Crystal	Space group	observed	Theory	Result
Pt2Se3	C2/m, No. 12	-	DFT (r2SCAN)	volume 22 Å³ per atom
HgS	P63mc	HgS (trigonal): band gap = 2.0 eV (approximate value)	HISS	calculated band gap by HISS 0.78 eV; calculated excess of the least direct gap over the band gap by HISS 0.00 eV